* NiCo<sub>3</sub>Si<sub>2</sub> (Pmn2<sub>1</sub>, no. 31), Ir dopant on a Co site (site 2 of 3), 1 in 12: PBEsol DOS near E<sub>F</sub> (about ±0.4 eV) 0.791 states/eV per atom, degree of spin polarisation around E<sub>F</sub> -17.54 %, total spin magnetic moment of the cell 5.328 μB, largest local spin magnetic moment μ<sub>spin</sub> 0.576 μB